We ran r2SCAN on NiRhS4 [P21/c] and found that its minimum S–S interatomic distance is 2.09 Å, its Ni–S nearest-neighbor distance is 2.39 Å and its Rh–S nearest-neighbor distance is 2.39 Å.
We ran r²SCAN+rVV10 on Pu4PCl5 [C2/m] and found that its Pu–P nearest-neighbor distance is 2.74 Å and its Pu–Cl nearest-neighbor distance is 2.77 Å.
We ran r2SCAN on Ba6Au3Br2 [C2/m] and found that its Ba–Au nearest-neighbor distance is 3.27 Å and its Ba–Br nearest-neighbor distance is 3.50 Å.
When SrYOsO6 [P-31c] is calculated with r2SCAN, the Os–O nearest-neighbor distance is 1.88 Å, the Y–O nearest-neighbor distance is 2.24 Å and the Sr–O nearest-neighbor distance is 2.53 Å.
We ran r²SCAN+rVV10 on KAgHoCl5 [C2/c] and found that its Ag–Cl nearest-neighbor distance is 2.55 Å, its Ho–Cl nearest-neighbor distance is 2.59 Å and its K–Cl nearest-neighbor distance is 3.04 Å.
We ran r2SCAN on Y2Sc5Ir3 [Cmc21] and found that its Sc–Ir nearest-neighbor distance is 2.60 Å and its Y–Ir nearest-neighbor distance is 2.90 Å.
We ran r²SCAN+rVV10 on KPH2Cl8 [P-1] and found that its H–Cl nearest-neighbor distance is 1.30 Å, its P–Cl nearest-neighbor distance is 2.14 Å and its K–Cl nearest-neighbor distance is 3.34 Å.
We ran r2SCAN on MgPd7Pt4 [P-1] and found that its Mg–Pd nearest-neighbor distance is 2.73 Å, its minimum Pd–Pd interatomic distance is 2.74 Å and its Pd–Pt nearest-neighbor distance is 2.75 Å.